Calculated properties

| Compound | Symmetry | Functional | Calculated smallest direct gap [eV] |
|---|---|---|---|
| MgLu2HfO6 | R-3 | LDA | 4.345 |